Relaxed structures from a DFT study of Be on Al's site at the Al core of the 30° Shockley partial in AlSb (F-43m)

They can include metastable forms and reference structures, such as a clean host or a free molecule. Learned potentials proposed many of the starting structures, and made any amorphous part.

The defect in the perfect supercell (Al287BeSb288, charge -1), relaxed in r2SCAN:
576
Lattice="22.7057 -21.4071 0 22.7057 21.4071 0 0 0 17.4789" pbc="T T T"
Sb 22.703 -18.733 -0.001
Al 25.225 -17.838 0
Sb 17.659 -15.166 -0.001
Sb 25.23 -15.162 0
Al 20.181 -14.272 -0.001
Al 27.753 -14.267 0
Sb 12.614 -11.597 0
Sb 20.183 -11.595 0
Sb 27.758 -11.592 0
Al 15.136 -10.704 0
Al 22.707 -10.703 0.001
Sb 15.137 -8.027 0
Sb 22.709 -8.026 0.001
Al 10.089 -7.135 0
Al 17.66 -7.134 0.001
Al 25.235 -7.137 0
Sb 10.09 -4.458 0
Sb 17.66 -4.457 0
Sb 25.233 -4.46 0
Al 5.04 -3.568 0
Al 12.613 -3.564 0
Al 20.185 -3.565 0
Sb 5.043 -0.891 0
Sb 12.613 -0.889 0.001
Sb 20.184 -0.889 0
Sb 27.756 -0.895 -0.001
Al 7.565 0.004 0
Al 15.136 0.005 0.001
Al 22.708 0.001 0
Al 45.402 -0.003 -0.001
Sb 7.568 2.679 0
Sb 15.136 2.68 0.001
Sb 22.706 2.677 -0.001
Sb 30.277 2.671 -0.001
Sb 37.842 2.667 -0.002
Al 10.091 3.576 0
Al 17.659 3.576 0.001
Al 25.23 3.567 -0.001
Al 32.801 3.561 -0.001
Al 40.362 3.563 -0.001
Sb 25.228 6.243 -0.001
Sb 32.798 6.239 0
Sb 10.095 6.251 0
Sb 17.657 6.251 -0.001
Al 20.18 7.142 -0.001
Al 27.751 7.134 -0.001
Al 35.32 7.133 0
Al 12.617 7.156 -0.001
Sb 27.75 9.81 -0.001
Al 22.698 10.705 -0.001
Al 30.273 10.702 0
Sb 22.698 13.38 -0.002
Sb 30.272 13.379 0
Al 25.22 14.27 0
Sb 25.224 16.947 0
Al 36.608 -7.156 2.122
Al 21.441 -17.841 2.184
Sb 21.444 -15.163 2.184
Sb 29.015 -15.16 2.185
Al 16.398 -14.274 2.184
Al 23.968 -14.27 2.185
Sb 16.398 -11.597 2.185
Sb 23.97 -11.594 2.185
Sb 31.543 -11.59 2.182
Al 11.352 -10.704 2.185
Al 18.921 -10.703 2.185
Al 26.495 -10.702 2.184
Sb 11.351 -8.027 2.185
Sb 18.923 -8.026 2.185
Sb 26.503 -8.026 2.183
Sb 34.069 -8.021 2.172
Al 13.875 -7.134 2.185
Al 21.447 -7.135 2.185
Al 29.033 -7.139 2.175
Sb 6.304 -4.459 2.185
Sb 13.875 -4.458 2.185
Sb 21.447 -4.458 2.185
Sb 29.022 -4.463 2.182
Sb 36.578 -4.473 2.171
Al 8.827 -3.565 2.185
Al 16.398 -3.565 2.186
Al 23.972 -3.568 2.184
Al 31.551 -3.579 2.173
Al 39.097 -3.582 2.174
Sb 1.256 -0.894 2.184
Sb 8.828 -0.889 2.185
Sb 16.398 -0.889 2.186
Sb 23.97 -0.892 2.185
Sb 31.542 -0.9 2.181
Sb 39.101 -0.901 2.181
Al 3.778 0 2.184
Al 11.351 0.006 2.185
Al 18.922 0.004 2.185
Al 26.495 -0.003 2.184
Al 34.069 -0.02 2.173
Al 41.621 -0.006 2.183
Sb 3.782 2.677 2.185
Sb 11.353 2.681 2.185
Sb 18.921 2.68 2.185
Sb 26.492 2.674 2.184
Sb 34.062 2.662 2.181
Sb 41.625 2.672 2.184
Al 6.305 3.572 2.185
Al 13.876 3.577 2.185
Al 21.445 3.571 2.184
Al 29.016 3.564 2.183
Al 36.582 3.561 2.183
Sb 21.443 6.246 2.184
Sb 29.013 6.241 2.184
Sb 36.581 6.239 2.184
Sb 13.875 6.251 2.183
Al 8.833 7.143 2.184
Al 23.966 7.137 2.184
Al 31.537 7.132 2.184
Al 16.394 7.158 2.179
Sb 16.387 9.832 2.166
Sb 23.964 9.812 2.184
Sb 31.535 9.81 2.185
Al 11.363 10.713 2.174
Al 18.912 10.711 2.182
Al 26.486 10.703 2.184
Sb 18.898 13.383 2.166
Sb 26.486 13.379 2.184
Al 21.422 14.268 2.179
Al 29.008 14.271 2.185
Sb 21.436 16.945 2.181
Al 23.957 17.836 2.184
Sb 22.704 -18.732 4.369
Al 25.226 -17.838 4.37
Sb 17.66 -15.165 4.369
Sb 25.229 -15.162 4.37
Al 20.183 -14.272 4.37
Al 27.753 -14.268 4.37
Sb 12.614 -11.597 4.369
Sb 20.184 -11.595 4.37
Sb 27.756 -11.593 4.37
Al 15.137 -10.704 4.37
Al 22.708 -10.703 4.37
Al 30.282 -10.702 4.367
Sb 15.137 -8.027 4.37
Sb 22.711 -8.026 4.369
Sb 30.284 -8.027 4.368
Al 10.088 -7.134 4.37
Al 17.661 -7.134 4.37
Al 25.238 -7.136 4.368
Al 32.813 -7.141 4.359
Sb 10.089 -4.458 4.37
Sb 17.661 -4.458 4.37
Sb 25.234 -4.46 4.369
Sb 32.803 -4.464 4.367
Sb 40.361 -4.464 4.365
Al 5.04 -3.568 4.37
Al 12.613 -3.564 4.37
Al 20.185 -3.565 4.37
Al 27.76 -3.572 4.367
Al 35.33 -3.581 4.358
Sb 5.042 -0.891 4.37
Sb 12.613 -0.888 4.37
Sb 20.184 -0.889 4.37
Sb 27.757 -0.895 4.368
Sb 35.322 -0.902 4.367
Sb 42.885 -0.895 4.368
Al 7.565 0.003 4.37
Al 15.137 0.006 4.37
Al 22.709 0.001 4.37
Al 30.282 -0.007 4.366
Al 37.844 -0.009 4.366
Sb 7.567 2.679 4.37
Sb 15.137 2.681 4.37
Sb 22.707 2.677 4.37
Sb 30.278 2.671 4.368
Sb 37.843 2.67 4.369
Al 10.091 3.574 4.37
Al 17.659 3.578 4.369
Al 25.231 3.567 4.369
Al 32.802 3.559 4.366
Al 40.364 3.564 4.369
Sb 10.093 6.248 4.37
Sb 25.228 6.243 4.369
Sb 32.799 6.238 4.368
Sb 17.655 6.253 4.364
Al 12.616 7.145 4.369
Al 20.18 7.14 4.369
Al 27.752 7.134 4.369
Al 35.321 7.133 4.369
Sb 12.617 9.817 4.366
Sb 20.178 9.814 4.366
Sb 27.75 9.811 4.369
Al 15.141 10.712 4.364
Al 22.7 10.705 4.369
Al 30.272 10.702 4.37
Sb 15.13 13.384 4.351
Sb 22.695 13.38 4.364
Sb 30.271 13.379 4.37
Al 17.654 14.265 4.364
Al 25.219 14.27 4.368
Sb 25.224 16.946 4.369
Al 20.175 17.834 4.368
Al 22.7 21.405 4.369
Al 21.442 -17.841 6.554
Sb 21.444 -15.164 6.555
Sb 29.014 -15.161 6.556
Al 16.399 -14.273 6.554
Al 23.968 -14.27 6.555
Sb 16.399 -11.596 6.554
Sb 23.97 -11.594 6.555
Sb 31.54 -11.592 6.555
Al 11.352 -10.704 6.554
Al 18.922 -10.703 6.555
Al 26.495 -10.703 6.556
Sb 11.352 -8.027 6.555
Sb 18.924 -8.026 6.555
Sb 26.496 -8.027 6.555
Sb 34.063 -8.026 6.554
Al 13.875 -7.134 6.555
Al 21.45 -7.135 6.555
Al 29.023 -7.139 6.554
Al 36.59 -7.142 6.554
Sb 6.304 -4.459 6.555
Sb 13.875 -4.457 6.555
Sb 21.447 -4.458 6.555
Sb 29.019 -4.462 6.554
Sb 36.581 -4.465 6.553
Al 8.826 -3.566 6.555
Al 16.399 -3.564 6.555
Al 23.973 -3.569 6.555
Al 31.546 -3.575 6.553
Al 39.104 -3.576 6.554
Sb 1.257 -0.893 6.554
Sb 8.827 -0.889 6.555
Sb 16.398 -0.888 6.555
Sb 23.971 -0.892 6.554
Sb 31.54 -0.897 6.553
Sb 39.102 -0.898 6.554
Al 3.779 0 6.555
Al 11.351 0.005 6.555
Al 18.922 0.006 6.555
Al 26.496 -0.003 6.554
Al 34.065 -0.008 6.553
Al 41.623 -0.005 6.554
Sb 3.783 2.677 6.555
Sb 11.352 2.68 6.555
Sb 18.92 2.682 6.555
Sb 26.493 2.674 6.554
Sb 34.061 2.67 6.554
Sb 41.626 2.673 6.554
Al 6.305 3.571 6.555
Al 13.875 3.575 6.555
Al 21.445 3.571 6.555
Al 29.017 3.564 6.553
Al 36.583 3.563 6.554
Sb 13.875 6.249 6.555
Sb 21.442 6.246 6.554
Sb 29.014 6.241 6.554
Sb 36.582 6.241 6.554
Al 8.833 7.141 6.555
Al 16.399 7.143 6.554
Al 23.965 7.137 6.554
Al 31.538 7.131 6.554
Sb 16.396 9.817 6.554
Sb 23.964 9.813 6.554
Sb 31.535 9.809 6.554
Al 11.36 10.707 6.555
Al 18.919 10.705 6.553
Al 26.486 10.703 6.554
Sb 18.915 13.38 6.553
Sb 26.483 13.379 6.555
Al 21.437 14.268 6.554
Al 29.006 14.271 6.555
Sb 21.439 16.945 6.554
Al 23.96 17.837 6.555
Sb 22.704 -18.732 8.74
Al 25.226 -17.839 8.74
Sb 17.66 -15.165 8.739
Sb 25.229 -15.162 8.74
Al 20.183 -14.272 8.74
Al 27.753 -14.269 8.741
Sb 12.614 -11.596 8.739
Sb 20.184 -11.595 8.74
Sb 27.756 -11.593 8.741
Al 15.136 -10.703 8.739
Al 22.708 -10.703 8.74
Al 30.282 -10.702 8.743
Sb 15.137 -8.026 8.74
Sb 22.711 -8.026 8.741
Sb 30.283 -8.026 8.741
Al 10.088 -7.134 8.739
Al 17.661 -7.134 8.74
Al 25.238 -7.137 8.743
Al 32.812 -7.141 8.749
Sb 10.089 -4.457 8.74
Sb 17.661 -4.457 8.74
Sb 25.234 -4.46 8.74
Sb 32.802 -4.463 8.74
Sb 40.36 -4.464 8.742
Al 5.04 -3.568 8.74
Al 12.613 -3.564 8.74
Al 20.185 -3.565 8.74
Al 27.76 -3.573 8.741
Al 35.329 -3.58 8.748
Sb 5.042 -0.892 8.74
Sb 12.613 -0.888 8.74
Sb 20.184 -0.889 8.74
Sb 27.757 -0.895 8.739
Sb 35.322 -0.901 8.74
Sb 42.885 -0.896 8.74
Al 7.565 0.003 8.74
Al 15.137 0.006 8.74
Al 22.709 0.001 8.74
Al 30.283 -0.006 8.741
Al 37.843 -0.008 8.742
Sb 7.567 2.679 8.74
Sb 15.136 2.681 8.741
Sb 22.707 2.677 8.739
Sb 30.278 2.671 8.739
Sb 37.843 2.671 8.739
Al 10.091 3.574 8.741
Al 17.659 3.578 8.741
Al 25.231 3.567 8.739
Al 32.803 3.56 8.742
Al 40.364 3.564 8.74
Sb 10.093 6.248 8.741
Sb 25.228 6.243 8.739
Sb 32.798 6.239 8.74
Sb 17.656 6.253 8.744
Al 12.616 7.145 8.742
Al 20.181 7.14 8.74
Al 27.752 7.134 8.739
Al 35.32 7.133 8.739
Sb 12.616 9.818 8.743
Sb 20.179 9.815 8.741
Sb 27.75 9.81 8.739
Al 15.141 10.712 8.744
Al 22.7 10.705 8.74
Al 30.273 10.702 8.739
Sb 22.695 13.381 8.745
Sb 30.272 13.379 8.739
Al 17.653 14.264 8.743
Al 25.218 14.27 8.741
Sb 25.223 16.946 8.74
Al 20.174 17.833 8.741
Al 22.7 21.405 8.74
Sb 15.129 13.385 8.757
Al 21.441 -17.841 10.925
Sb 21.444 -15.164 10.925
Sb 29.015 -15.16 10.926
Al 16.398 -14.274 10.924
Al 23.968 -14.27 10.926
Sb 16.398 -11.596 10.924
Sb 23.97 -11.594 10.925
Sb 31.542 -11.59 10.928
Al 11.352 -10.703 10.924
Al 18.921 -10.703 10.925
Al 26.495 -10.702 10.927
Sb 11.351 -8.027 10.924
Sb 18.922 -8.026 10.925
Sb 26.502 -8.026 10.928
Sb 34.068 -8.02 10.936
Al 13.875 -7.133 10.924
Al 21.447 -7.135 10.925
Al 29.033 -7.14 10.935
Sb 6.304 -4.459 10.925
Sb 13.875 -4.457 10.925
Sb 21.447 -4.458 10.925
Sb 29.022 -4.463 10.926
Sb 36.577 -4.473 10.935
Al 8.826 -3.565 10.925
Al 16.398 -3.564 10.925
Al 23.972 -3.568 10.925
Al 31.551 -3.578 10.934
Al 39.096 -3.581 10.934
Sb 1.256 -0.894 10.926
Sb 8.828 -0.889 10.925
Sb 16.398 -0.888 10.925
Sb 23.97 -0.892 10.924
Sb 31.542 -0.9 10.925
Sb 39.101 -0.901 10.927
Al 3.778 0 10.925
Al 11.351 0.006 10.925
Al 18.922 0.005 10.925
Al 26.496 -0.003 10.924
Al 34.069 -0.019 10.935
Al 41.62 -0.006 10.926
Sb 3.782 2.676 10.925
Sb 11.353 2.681 10.926
Sb 18.921 2.68 10.925
Sb 26.492 2.674 10.924
Sb 34.062 2.663 10.927
Sb 41.625 2.672 10.925
Al 6.305 3.571 10.926
Al 13.876 3.578 10.926
Al 21.445 3.571 10.924
Al 29.017 3.564 10.924
Al 36.582 3.562 10.925
Sb 21.443 6.246 10.925
Sb 29.014 6.241 10.924
Sb 36.581 6.24 10.924
Sb 13.875 6.252 10.928
Al 8.833 7.144 10.927
Al 23.966 7.137 10.924
Al 31.537 7.133 10.924
Al 16.395 7.157 10.93
Sb 16.388 9.832 10.941
Sb 23.964 9.813 10.925
Sb 31.535 9.81 10.924
Al 11.362 10.715 10.935
Al 18.912 10.71 10.924
Al 26.487 10.703 10.924
Sb 18.898 13.383 10.941
Sb 26.486 13.379 10.925
Al 21.422 14.268 10.931
Al 29.008 14.271 10.925
Sb 21.436 16.945 10.928
Al 23.957 17.836 10.925
Al 36.607 -7.155 10.986
Sb 22.703 -18.733 13.11
Al 25.225 -17.839 13.11
Sb 17.659 -15.166 13.109
Sb 25.23 -15.162 13.11
Al 20.181 -14.272 13.109
Al 27.753 -14.268 13.111
Sb 12.614 -11.596 13.109
Sb 20.183 -11.595 13.11
Sb 27.757 -11.593 13.111
Al 15.136 -10.703 13.109
Al 22.707 -10.703 13.11
Al 30.283 -10.697 13.116
Sb 15.137 -8.026 13.109
Sb 22.709 -8.027 13.11
Sb 30.303 -8.024 13.117
Al 10.089 -7.134 13.109
Al 17.66 -7.133 13.11
Al 25.235 -7.137 13.111
Sb 10.09 -4.458 13.109
Sb 17.66 -4.457 13.11
Sb 25.233 -4.46 13.11
Sb 32.812 -4.472 13.111
Sb 40.354 -4.472 13.118
Al 5.04 -3.568 13.109
Al 12.612 -3.564 13.11
Al 20.185 -3.565 13.11
Al 27.76 -3.573 13.111
Sb 5.042 -0.891 13.11
Sb 12.613 -0.888 13.11
Sb 20.184 -0.889 13.11
Sb 27.757 -0.895 13.109
Sb 35.326 -0.924 13.117
Sb 42.882 -0.898 13.11
Al 7.565 0.004 13.11
Al 15.136 0.006 13.11
Al 22.709 0.001 13.109
Al 30.283 -0.007 13.11
Al 37.839 -0.012 13.115
Al 45.402 -0.004 13.11
Sb 7.568 2.68 13.11
Sb 15.136 2.681 13.11
Sb 22.707 2.677 13.109
Sb 30.277 2.671 13.108
Sb 37.842 2.668 13.109
Al 10.091 3.577 13.111
Al 17.659 3.577 13.109
Al 25.231 3.567 13.108
Al 32.801 3.561 13.109
Al 40.362 3.563 13.11
Sb 25.228 6.243 13.109
Sb 32.798 6.24 13.108
Sb 10.095 6.251 13.111
Sb 17.657 6.251 13.111
Al 20.18 7.142 13.109
Al 27.752 7.134 13.109
Al 35.32 7.133 13.109
Al 12.617 7.155 13.113
Sb 12.621 9.825 13.119
Sb 20.176 9.816 13.11
Sb 27.75 9.81 13.109
Al 22.698 10.705 13.109
Al 30.273 10.702 13.109
Al 15.13 10.775 13.12
Sb 22.697 13.38 13.111
Sb 30.272 13.379 13.109
Al 17.588 14.253 13.12
Al 25.219 14.27 13.109
Sb 25.224 16.947 13.11
Al 20.163 17.83 13.112
Al 32.847 -7.154 13.162
Al 35.353 -3.612 13.161
Sb 15.052 13.438 13.253
Al 21.436 -17.845 15.294
Sb 21.442 -15.167 15.294
Sb 29.021 -15.154 15.295
Al 16.398 -14.273 15.294
Al 23.965 -14.272 15.294
Sb 16.398 -11.596 15.294
Sb 23.968 -11.595 15.295
Sb 31.559 -11.577 15.294
Al 11.352 -10.704 15.294
Al 18.921 -10.703 15.294
Al 26.493 -10.703 15.295
Al 34.075 -10.633 15.294
Sb 11.352 -8.027 15.294
Sb 18.923 -8.026 15.294
Sb 26.497 -8.027 15.295
Sb 34.228 -7.97 15.294
Al 13.875 -7.134 15.294
Al 21.447 -7.134 15.295
Al 29.026 -7.142 15.294
Be 36.581 -7.14 15.293
Sb 36.58 -4.644 15.293
Sb 6.304 -4.46 15.294
Sb 13.875 -4.457 15.294
Sb 21.447 -4.458 15.294
Sb 29.022 -4.464 15.293
Al 8.826 -3.566 15.294
Al 16.398 -3.564 15.294
Al 23.972 -3.568 15.294
Al 31.553 -3.581 15.293
Al 39.039 -3.611 15.293
Sb 1.257 -0.893 15.294
Sb 8.828 -0.89 15.294
Sb 16.398 -0.888 15.294
Sb 23.97 -0.892 15.294
Sb 31.543 -0.901 15.293
Sb 39.093 -0.923 15.293
Al 3.779 0.002 15.294
Al 11.351 0.005 15.295
Al 18.922 0.005 15.294
Al 26.496 -0.003 15.293
Al 34.069 -0.013 15.293
Al 41.609 -0.016 15.294
Sb 3.785 2.679 15.294
Sb 11.352 2.68 15.295
Sb 18.92 2.681 15.294
Sb 26.492 2.674 15.293
Sb 34.061 2.667 15.293
Sb 41.621 2.665 15.293
Al 6.307 3.576 15.295
Al 13.875 3.578 15.295
Al 21.444 3.571 15.294
Al 29.017 3.564 15.293
Al 36.582 3.562 15.293
Sb 21.442 6.246 15.293
Sb 29.014 6.241 15.293
Sb 36.581 6.24 15.293
Sb 13.876 6.25 15.295
Al 23.965 7.137 15.293
Al 31.537 7.132 15.294
Al 8.84 7.155 15.295
Al 16.396 7.155 15.294
Sb 16.386 9.825 15.293
Sb 23.964 9.812 15.294
Sb 31.535 9.809 15.294
Al 18.907 10.713 15.293
Al 26.486 10.703 15.294
Sb 18.904 13.386 15.293
Sb 26.485 13.379 15.294
Al 21.424 14.267 15.294
Al 29.008 14.271 15.294
Sb 21.437 16.945 15.294
Al 23.957 17.837 15.294
Sb 15.052 13.438 17.333
Al 32.846 -7.155 17.425
Al 35.353 -3.612 17.424
Al 30.283 -10.697 17.473
Sb 30.303 -8.024 17.471
Sb 32.813 -4.473 17.475
Sb 40.353 -4.473 17.467
Al 27.761 -3.573 17.476
Sb 35.326 -0.924 17.47
Sb 42.882 -0.899 17.477
Al 30.282 -0.007 17.476
Al 37.839 -0.013 17.472
Sb 12.622 9.825 17.468
Sb 20.176 9.816 17.476
Al 15.131 10.776 17.465
Al 17.588 14.252 17.465
Al 20.163 17.83 17.476
